First-principles data

compound, space group, system, method, remark, result
Pd on Ru's site in amorphous Ru50Zr50, -, mean over sites, PBEsol on r2SCAN geometries, the same calculation in r2SCAN missed its lab check; a learned potential made the glass; sites were chosen for an easy hop of the host's atom, excess activation energy of vacancy-mediated hopping over Ru's own (hop barrier difference less vacancy binding) -0.16 eV
adsorbed CH₃C(O)₂CHC(CH₃)O on Ir(100), -, -, rev-vdW-DF2, -, net QTAIM charge on the adsorbate -1.35 e; adsorption-induced work function change at a coverage of one adsorbate per 1.19 nm² -0.73 eV; highest adsorbate normal-mode frequency (harmonic approximation) 3086 cm^-1
"free-standing Hf₀.₅Zr₀.₅O₂ slab (parent phase: polar orthorhombic Pca21, orientation: (011), cation layers: 8)", -, "polar along c, Hf and Zr ordered in alternate layers, positive face carrying 2 extra OH⁻ and negative face 2 extra H⁺ per 37 Å²", r2SCAN+rVV10, not checked against measurements; includes the effect of the field from its faces' net charge; it may have no barrier to the lower form; only metastable, E − E_min (E_min: lowest energy found for this film) 17 meV per cation
clean wurtzite ZnO(101̄0), -, "ordered monolayer of the carboxylic acid C13H26O2 (R-COOH → RCOO* + H*, R = dodecyl, H* on a surface anion)", optB88-vdW on rev-vdW-DF2 geometries, "not checked against measurements; a small difference, which magnifies errors", energy change per molecule added on taking the packing density from 2.98 to 3.98 per nm² (negative if energy is released) -2.8 eV; energy change per molecule added on taking the packing density from 3.98 to 4.47 per nm² (negative if energy is released) -2.8 eV
a-Ga-Zn-O (cation ratio Ga:Zn = 1:1), -, "O atom (of a hydroxyl; neighbours Ga at 1.86 Å (which has 4 O), Zn at 1.95 Å (4 O); H at 0.973 Å; 0.97 Å from the defect) at interstitial H (charge +1; as a hydroxyl; nearest metals Ga at 2.4 Å, Zn at 2.6 Å, Zn at 2.9 Å, Ga at 3.2 Å and Zn at 3.2 Å)", HSE06 ΔSCF on r2SCAN geometries, "a learned potential made the glass; includes a lasting rearrangement of the glass; without the cell's charged background, about 0.2 eV higher per unit of positive charge", O 1s XPS binding energy shift vs. the mean over O atoms in the defect-free film 1.83 eV
an O vacancy near the interface of HfSiO4 on Si(001), -, "2.9 Å into the amorphous HfSiO4 from interface 2, the lower (001) face of Si against HfSiO4, at a site bonded to 3 Hf, Fermi level at the VBM of Si, against O2 molecules", r2SCAN, one site in one model; includes a wider rearrangement of the stack; the carrier is trapped on other atoms nearby; not converged with the cell's size; not checked against measurements, formation energy of the defect with charge q = +1 5.45 eV
"amorphous mixed oxide of indium, gallium and zinc in the atomic proportions 2:1:2", -, "O atom (bonded to 1 In, 1 Ga and 2 Zn at 1.84 to 2.39 Å), pristine, quenched model 6", LAK on r2SCAN geometries, such values missed their lab check; a learned potential made the glass, ¹⁷O QCC (C_Q) 4.11 MHz
polar Pca2₁ Hf₀.₅Zr₀.₅O₂ containing Ga on 12.5% of cation sites together with compensating O-site vacancies on 3.12% of O sites, -, "(001) thin film, in-plane biaxial strain -2%, one Hf₁₄Zr₁₄Ga₄O₆₂ quasirandom supercell, homogeneous ferroelectric switching along the Pbcm path in which O²⁻ penetrates the cation planes", r2SCAN, the same calculation in r2SCAN+rVV10 missed its lab check; includes an atom's hop to another site; real films switch at far lower fields, "intrinsic coercive field from the maximum slope of the switching path, forward 14.8 MV/cm; intrinsic coercive field from the maximum slope of the switching path, backward 12.2 MV/cm"
"Ru(0001), with a full layer of H in fcc hollows", -, "N atom (in C16H40N4Ta, which has no bond to the surface; bonded to H, 2 C and Ta) of reacted Ta(NtBu)(NEt2)3 (turned into C16H40N4Ta (with H from the slab, with no bond to the surface)), coverage 0.63 per nm²", r2SCAN on r2SCAN+rVV10 geometries, other products may be lower; the hole is probably overscreened in this small cell, "Bader charge on N in the core-hole state, including the charge of the hole -1.24 e; core-hole-induced increase in the adsorbate's Bader electron count (overestimates CT) 0.34"
the reaction Zn(Me-amd)(C2H5)* → Zn(Me-amd)* + C2H5* on Ni(111), -, "Me-amd: N,N'-dimethylacetamidinate", harmonic transition-state theory on rev-vdW-DF2, "this method missed its lab check on barriers; only an estimate, as no saddle converged", "decadic logarithm of the forward rate coefficient in s⁻¹ at 200 °C 6.5; decadic logarithm of the forward rate coefficient in s⁻¹ at 300 °C 7.6; decadic logarithm of the forward rate coefficient in s⁻¹ at 400 °C 8.4; 300 °C reverse rate constant per site at unit coverages, log10(k/s⁻¹) 7.9; log10 of the fraction of gas-phase collisions with the surface that lead to reaction at 300 °C 0.0"
H-covered GaN(0001̄) surface, -, "reaction CH3(g) + H* → CH4(g) (abstraction by a radical) at a surface N atom, 75% H coverage of the top-layer atoms, lateral cell area 1.05 nm²", transition-state theory on r2SCAN+rVV10, this method missed its lab check on barriers, "log10 r (r in s⁻¹ per free site), from the gas phase at 1 Torr and 700 °C 2.5; log10 r (r in s⁻¹ per free site), from the gas phase at 1 Torr and 900 °C 2.8; log10 r (r in s⁻¹ per free site), from the gas phase at 1 Torr and 1100 °C 3.1"
cluster of 3 Fe atoms on Cu(100), -, "lowest-energy geometry found, no chemical reaction with the support", RPBE, the same calculation in r2SCAN+rVV10 missed its lab check, "−E_form per atom of the adsorbed cluster, relative to isolated adatoms (positive = stable) 0.61 eV; adatom detachment energy (one atom, final state an isolated adatom) 0.94 eV; energy per atom relative to the bulk metal 1.17 eV; per-atom atomisation energy of the adsorbed cluster into gas-phase atoms, leaving the clean slab 3.10 eV"
reaction Cu(CF3C(O)CC(CF3)O)(cod)* → Cu(cod)* + CF3C(O)CC(CF3)O* on Al/Cu-terminated η2-CuAl(001) (axes b < c < a), -, "cod: 1,5-cyclooctadiene", RPBE//rev-vdW-DF2, -, activation energy (Ea) relative to the adsorbed reactant state 0.16 eV
3C-gallium monophosphide, -, "oxygen-oxygen pair (O_P–O_P), charge +2, C2v symmetry, local vibrational mode: the 5th highest of 6 found about its light atoms, shared by the defect's O and O, in a phonon gap", r2SCAN, -, mode kinetic energy fraction on one of the two defect O atoms 0.35; fraction of the mode's kinetic energy on the other of the two defect O atoms 0.35; largest single-atom fractional contribution to the mode kinetic energy among the 4 Ga neighbors 2.03 Å away from the O of the defect 0.03; 2nd highest kinetic energy distribution (KED) fraction among the 4 gallium atoms 2.03 Å from the defect's oxygen 0.03; fraction of the mode's kinetic energy on a Ga atom 2.03 Å from the defect's O atom (3rd largest fraction among 4 such atoms) 0.03; fraction of the mode's kinetic energy on a Ga atom 2.03 Å from the defect's O atom (4th largest fraction among 4 such atoms) 0.03
InP (indium monophosphide), "F4̄3m, no. 216", "(111) surface plane, P atom 1.04 Å beneath the outermost atom on one side of a stepped slab, thickness 20.5 Å, in-plane cell 8.35 Å × 8.35 Å, cell angle 60°", r2SCAN, may depend on the slab's thickness, Bader charge -0.82 e; nearest P–In separation 2.521 Å
In diffusion along the Σ3 (112)[1-10] symmetric tilt grain boundary in bcc Mo, -, -, PBEsol, the same calculation in r2SCAN missed its lab check, ΔE for moving the solute from its most stable bulk Mo site to the segregation site (negative = downhill) -0.20 eV
reaction Sc(Me-amd)Cp2* → Sc(CH3NC(CH3)NCH2)Cp2* + H* on Al/Sc-terminated Al3Sc(111) precovered with 6.9 CH3 per nm², -, "2.03 nm² cell, Me-amd: N,N'-dimethylacetamidinate", r2SCAN+rVV10//rev-vdW-DF2, the same calculation in rev-vdW-DF2 missed its lab check on clean surfaces' barriers, activation energy (Ea) relative to the adsorbed reactant state 1.86 eV; apparent activation energy relative to the gas-phase reactant 1.14 eV
bare Ta(110), -, "ordered monolayer of the alkyne C6H10 (R-C≡CH → RCC* + ½ H2, R = butyl), 5.21 molecules per nm², 2 per cell", BEEF-vdW on rev-vdW-DF2 geometries, this kind of calculation missed its lab check; such changes were mostly too negative, work function shift relative to the uncoated surface -0.79 eV
Nb in place of Ti at the 180° domain wall on (100) in tetragonal BaTiO3, -, "with a and b clamped to SrTiO3, charge +1, defect at (0.5, 0.5, 0.5) of the non-polar parent's cell, one defect per 65 Å² of wall, wall moving held flat", r2SCAN on r2SCAN+rVV10 geometries, "not checked against measurements; uncorrected for its images' field, which can attract the wall", "Ea for the wall step through the defect, easier direction 0.258 eV; energy barrier for the domain wall to step through the defect in the harder direction 0.258 eV"
zinc-blende gallium monoarsenide, "F4̄3m, no. 216", "hydrogen-zinc pair (Hᵢ–Zn_Ga), trigonal C_3v center, charge q = 0", PBEsol at r2SCAN's lattice, -, length of the H–As bond at the defect center in a supercell of 64 lattice sites with single-k-point sampling 1.543 Å
gaseous HfCl4(py), -, name: tetrachloro(pyridine)hafnium, G0W0@ωB97X-D3(BJ)//ωB97X-D3(BJ), not checked against measurements, "EB of occupied level 7 (numbered from the HOMO, degenerate levels grouped) 12.0 eV; EB of occupied level 8 (numbered from the HOMO, degenerate levels grouped) 12.1 eV; EB of occupied level 9 (numbered from the HOMO, degenerate levels grouped) 12.3 eV; EB of occupied level 10 (numbered from the HOMO, degenerate levels grouped) 12.7 eV; EB of occupied level 11 (numbered from the HOMO, degenerate levels grouped) 12.8 eV; EB of occupied level 12 (numbered from the HOMO, degenerate levels grouped) 13.6 eV"
gaseous WCl5(NEt2), -, name: pentachloro(diethylamido)tungsten, ωB97M-V//ωB97X-D3(BJ), -, W-centred 5d character of the orbital holding the additional electron in the structurally relaxed anion 68 %; Cl-centred 3p character of the orbital holding the additional electron in the structurally relaxed anion 26 %; root-mean-square (RMS) radius of the orbital occupied by the extra electron in the geometry-optimized anion 1.7 Å
"Si₃N₄(0001) (β phase, NH₂: 6.0 nm⁻², NH: 6.0 nm⁻²)", -, "I atom (in I3Si; bonded to Si; one of 3 alike) of the adsorbed product of the step N-H* + SiI4 → N-SiI3* + HI, areal coverage of 0.67 per square nanometer", r2SCAN ΔSCF on r2SCAN+rVV10 geometries, not checked against measurements; the product may have lower forms, I 3d5/2 binding energy shift relative to I bonded to Si in gas-phase SiI₄ -1.93 eV; ΔBE_initial(I 3d5/2) vs. I bonded to Si in SiI₄(g) -1.09 eV; screening contribution to the I 3d5/2 binding energy shift with respect to I bound to Si in gaseous SiI₄ -0.84 eV
hydroxylated monoclinic HfO₂ (001) facet with 7.6 μ-OH groups per nm², -, "C atom (bonded to 2 O and C) of intact adsorbed acetic acid, areal coverage of 0.95 per square nanometer", PBEsol ΔSCF on r2SCAN+rVV10 geometries, "its lab check passed, but had no case like this; at best metastable, as a reacted form is lower; less sure, as electrons probably drifted into a level that the hole pulls down", "C 1s binding energy (referenced to the vacuum level of the adsorbate-free surface, calibrated to one measured line) 294.38 eV"
"hydroxylated Al₂O₃(0001) of the α phase, with 15.3 bridging OH groups per nm²", -, "reaction O-H* + (O)2GaEt* → (O)3Ga* + C2H6 (later ligand exchange; following O-H* + GaEt3 → O-GaEt2* + C2H6 and then O-H* + O-GaEt2* → (O)2GaEt* + C2H6; the grafted Ga is bonded to two O and one OH of the surface), periodic cell with a 1.37 nm² cross section", r2SCAN+rVV10, -, "highest occupied level of the slab relative to the vacuum level after the reaction and removal of any gaseous product -5.84 eV; lowest unoccupied eigenvalue of the final-state slab (E_vac = 0, any gas-phase product removed) -0.75 eV; reaction-induced change in the cell's outward surface dipole, with any gaseous byproduct removed, relative to the surface before the step -0.03 e Å"
RuSi (ruthenium monosilicide), "Pm3̄m, no. 221", "(100) biaxial tension, equal in-plane strains, zero out-of-plane normal stress", r2SCAN, past the first instability in r2SCAN, smallest ruthenium–silicon separation at maximum stress between atoms that were neighbours at zero strain 2.72 Å; maximum Ru–Si bond length at peak stress (bonds as defined in the unstrained crystal) 2.72 Å
a-In-Ga-O (cation ratio In:Ga = 2:1), -, "In atom (bonded to 4 O and 1 H; to 6 O without the defect; 1.95 Å from the defect) at an O vacancy holding two H (charge 0; as two H on metals; the missing O was bonded to 2 In and 1 Ga; nearest metals Ga at 1.9 Å, In at 2.0 Å, In at 2.1 Å, In at 3.4 Å and In at 3.8 Å)", LAK on r2SCAN geometries, "such values missed their lab check, which had only other elements; a learned potential made the glass; the structure isn't a minimum in HSE06; includes a lasting rearrangement of the glass", ¹¹⁵In NMR quadrupolar coupling parameter C_Q -272 MHz
beta-gallium sesquioxide, "C2/m, no. 12", "vacancy-beryllium pair (V_O–Be_Ga), charge +1, at a 4-fold site of Ga and a 3-fold site of O, Cs symmetry, local vibrational mode: the highest of 2", RPBE at r2SCAN's lattice, "its lab check passed, but had no case like this", ν_harm 953 cm^-1
defect complex of an oxygen vacancy and an added hydrogen atom near the a-ZrO₂/a-Al₂O₃ heterointerface, -, "in the amorphous Al₂O₃, 5.2 Å away from interface 1", HSE06, one site in one model, "net magnetic moment (spin only) in charge state +1 0.00 μ_B; nearest-neighbor distance of the H atom, to Al, charge state +1 1.632 Å; net atomic charge on the H atom from IAO population analysis, charge state +1 -0.22 e"
otherwise H-covered Si(110), -, "loss peak (mostly the Si-H stretch of SiH bonded to three Si) in the infrared difference spectrum (after less before, reacting groups only, field normal to the surface, 20 cm-1 line width) of the step SnCl4(g) → SnCl3* + Cl* (at two bonded surface atoms (bare Si and bare Si)), 1.3 nm² cell", r2SCAN+rVV10, not checked against measurements; the product may have lower forms, "IR int. loss (normalized per cell, height-matched single line) 29 km/mol"
IrSi (iridium monosilicide), "Pnma, no. 62", "ruthenium diffusing by the vacancy mechanism, Ir-site species + V_Ir pair, cell setting with b < a < c", r2SCAN, -, "Bader charge on Ru in the most stable configuration -0.57 e; m_Ru, lowest-energy state 0 μ_B; relaxation volume in the lowest-energy state -4.9 Å^3; nearest ruthenium-silicon separation in the lowest-energy state 2.38 Å; nearest ruthenium-iridium separation in the lowest-energy state 2.83 Å"
perovskite SrZrO₃ with 1 Y and 1 Nb both substituting for Zr per 8 formula units, -, "lowest-energy arrangement found, stress-free, space group P1̄, pseudocubic axes with a ≤ b ≤ c, single domain at 0 K, clamped strain", PBEsol, not checked against measurements, effective k value along a over ±1 MV/cm 63.4; change in a-axis polarization from 0 to 1 MV/cm 5.53 μC/cm²; ESD at 1 MV/cm along a 2.58 J/cm³